First-principles data

| formula | space group | system | functional | phonon thermal conductivity in the a direction inside one 100 nm grain [W/mK] | grain-interior phonon thermal conductivity parallel to b at 100 nm grain size [W/mK] | intragranular κ_lat along the c axis (grain size 100 nm) [W/mK] |
|---|---|---|---|---|---|---|
| Y3CuSiS7 | P63 | at 300 K | r2SCAN | 1.4 | 1.4 | 2.0 |
| Ba5Sm8Mn4O21 | I4/m | at 600 K | r²SCAN+U | 1.1 | 1.1 | 1.5 |
| SrYAgTe3 | No. 62 | temperature: 300 K | r²SCAN+rVV10 | 0.53 | 1.4 | 0.61 |
| SrEr2O4 | No. 62 | temperature: 600 K | r2SCAN | 1.6 | 3.7 | 1.6 |
| TmBi2O4I | P4/mmm | at 300 K | r2SCAN | 5.5 | 5.5 | 0.80 |
| Ba2SiSe2S2 | No. 11 | temperature: 300 K | r²SCAN+rVV10 | 0.40 | 0.50 | 0.48 |
| MgInAlTe4 | No. 82 | temperature: 600 K | r²SCAN+rVV10 | 1.1 | 1.1 | 1.2 |
| Ca3Si2O7 | P21/c | at 600 K | r2SCAN | 1.4 | 1.2 | 1.2 |
| MgPdO3 | No. 161 | temperature: 300 K | r2SCAN | 16 | 16 | 19 |
| Cd2B2O5 | P-1 | at 300 K | r2SCAN | 2.2 | 1.8 | 1.7 |
| GaCrGeO6 | No. 102 | temperature: 600 K | r²SCAN+U | 4.3 | 4.3 | 5.0 |
| β-hexaboron monoxide | - | temperature: 600 K | r2SCAN | 36 | 24 | 26 |